{"compound": "VF4", "space_group": "No. 14", "method": "Boltzmann equation in r2SCAN+U+rVV10", "remark": "without scattering by spins", "r2SCAN+U BTE phonon thermal conductivity κ_ph in the direction of poorest heat conduction at 300 K [W m-1 K-1]": 1.11, "phonon thermal conductivity anisotropy factor at 300 K (most over least conductive direction, vdW-corrected r2SCAN+U)": 3.6, "directionally averaged κ_L at 300 K (BTE, r2SCAN+U) [W m-1 K-1]": 2.62}
{"compound": "BaCoTeO6", "space_group": "No. 149", "method": "Boltzmann equation in r2SCAN+U", "remark": "without scattering by spins", "r2SCAN+U BTE phonon thermal conductivity κ_ph in the direction of poorest heat conduction at 300 K [W m-1 K-1]": 4.32, "average lattice thermal conductivity at 300 K (r2SCAN+U) [W m-1 K-1]": 6.54}
{"compound": "MgNiO2", "space_group": "No. 123", "system": "temperature: 300", "method": "Boltzmann equation in r2SCAN+U", "remark": "without scattering by spins", "r2SCAN+U BTE phonon thermal conductivity κ_ph in the direction of poorest heat conduction at 300 K [W m-1 K-1]": 42.66, "κ_lat anisotropy ratio (max/min) at 300 K from BTE calculations using r2SCAN with a Hubbard U correction": 1.10}
{"compound": "Mg4NiO5", "space_group": "R-3m", "system": "temperature: 300", "method": "Boltzmann equation in r2SCAN+U", "remark": "without scattering by spins", "r2SCAN+U BTE phonon thermal conductivity κ_ph in the direction of poorest heat conduction at 300 K [W m-1 K-1]": 13.50}